Within optB86b-vdW, CuTeBr [No. 91] is found to have a theoretical band gap of 0.8 eV. Experiment gives CuTeBr (I41/amd) an optical gap of 1.4 eV (single crystal, 298 K, spectral reflectance).
TaVO4 [No. 109] was studied in r2SCAN+U, where its theoretical band gap equals 1.3 eV.
LiMg3HgAuAl2O8 [No. 10] was studied in DFT-HSE06, where its theoretical band gap equals 1.7 eV.
Within r2SCAN+rVV10, W2B3 [No. 166] is found to have a theoretical band gap of 0.0 eV.
RuSb4 [No. 14] was studied in DFT-HSE06, where its theoretical band gap equals 0.0 eV.
Within DFT-r2SCAN, LiPt2Ag2 [P63/mmc] is found to have a theoretical band gap of 0.0 eV.
Within HSE06+D3, cubic RuO4 is found to have a theoretical band gap of 3.9 eV.
Within GW (G₀W₀@r2SCAN), KLaTe2 [No. 166] (start: r²SCAN) is found to have a theoretical band gap of 2.8 eV.
Within DFT-r2SCAN, La2MgO4 [No. 57] is found to have a theoretical band gap of 4.1 eV.
Within DFT-r2SCAN, Lu10Bi2Pt2Sn7Ge3O42 [No. 164] is found to have a theoretical band gap of 3.3 eV.
Hf3BSe2 [No. 194] was studied in r2SCAN+rVV10, where its theoretical band gap equals 0.0 eV.
Within DFT-HSE06, Ca2In2O5 [No. 63] is found to have a theoretical band gap of 3.9 eV.
Sr2BeSi2O7 [No. 113] was studied in G0W0 with spin-orbit coupling, where its theoretical band gap equals 8.2 eV.
Within DFT-r2SCAN, TiMoB4 [No. 191] is found to have a theoretical band gap of 0.0 eV.
Within DFT-HSE06, RbPO3 [P21/c] is found to have a theoretical band gap of 7.3 eV.
Within DFT-HSE06, RbIrTaO6 [No. 44] is found to have a theoretical band gap of 1.4 eV.
Within DFT-HSE06, Y2WN4 [No. 62] is found to have a theoretical band gap of 3.2 eV.
Within DFT-HSE06, Cd3O2S [No. 9] is found to have a theoretical band gap of 1.1 eV.
Within DFT-HSE06, GeB2O5 [No. 5] is found to have a theoretical band gap of 6.3 eV.
TeSe2 [No. 166] was studied in HSE06+D3, where its theoretical band gap equals 0.3 eV.
Mg3BeS4 [No. 215] was studied in DD-r2SCANH, where its theoretical band gap equals 5.6 eV.
MgAl2O4 spinel [Fd-3m] was studied in DFT-HSE06, where its theoretical band gap equals 7.2 eV.
Within r2SCAN+rVV10, CuS [No. 216] (no spin) is found to have a theoretical band gap of 0.0 eV.
Within DFT-HSE06, LiAgCl2 [No. 227] is found to have a theoretical band gap of 4.1 eV.